First-principles data

[RPBE at r2SCAN's lattice] HfZrO4 (Pc), F on O's site next to Si on Hf's site, polar orthorhombic phase, Hf and Zr in alternate (001) planes, charge -1, at a 4-fold site of O, C1 symmetry: ⟨d(Si–O)⟩ over 2 O neighbors of the defect Si = 1.797 angstrom, F–Hf bond length at the defect = 2.120 angstrom